| crystal | symmetry | system | method | remark | result |
|---|---|---|---|---|---|
| Co2Cu4AgAl | Pmm2 | - | BEEF-vdW | - | magnetic moment 0.25 μB per atom |
| ordered Ta1.5Nb0.5Ru | Amm2 | - | MACE-MPA-0 (machine-learned potential) | - | volume 16.6 Å³ per atom |
| La2FeAlO6 | I4/m | (100) surface, 8.1 Å film | PBEsol+DMFT | not the ground state | largest lasting moment of a d shell in the paramagnet 4.692 μB; largest instantaneous moment of a d shell 4.721 μB |
| CaCoF5 | C2/c | Bi replacing Ca, 1 in 4 | PBEsol+SOC | not the ground state | net spin moment of the cell 14.98 μB; largest spin moment on one atom 3.016 μB; largest orbital moment on one atom, in size 0.216 μB |
| La3Cu | Pnma | Lu replacing La (15-fold site), 1 in 24 | HSE06 hybrid DFT | - | density of states within about 0.4 eV of the Fermi level 0.945 states/eV per atom |
| Hf2Fe3Sn | P6_3/mmc | - | PET-OMat-S (machine-learned potential) | - | formation energy -0.28 eV per atom |
| HgZnS2 | - | (11-20) film, about 8 Å thick (on the ordered crystal's own axes) | r2SCAN meta-GGA | - | theoretical band gap 1.78 eV |
| TiRhAs(110) surface | F-43m | 6.2 Å film | DFT-LDA | doubtful: it includes the strain energy of another functional's geometry | surface energy 2.07 J/m² |
| TaRhZn2 | P4mm | neutral Ta vacancy, 32-atom cell | DFT (PBEsol) | - | density of states within about 0.4 eV of the Fermi level 0.486 states/eV per atom |
| ordered Hf0.5Zr2Ti0.5Si2 | P4/m | neutral antisite Ti on the Zr sublattice, 30-atom cell, from the pure elements | r2SCAN meta-GGA | - | formation energy 0.54 eV |
| Cd3Zn4Se7 | R3 | Cu replacing Cd, 1 in 6 | r2SCAN meta-GGA | doubtful: the moment doesn't fit the electron count, so bands are partly filled on this k-mesh | net spin moment of the cell 0.811 μB; largest spin moment on one atom 0.285 μB |
| La2RhAu3Zn4 | P-4m2 | neutral antisite La on the Zn sublattice (site 2 of 3), 30-atom cell | r2SCAN meta-GGA | - | mean outward shift of the defect site's first shell of neighbours 0.235 Å; largest shift of a host atom 0.238 Å |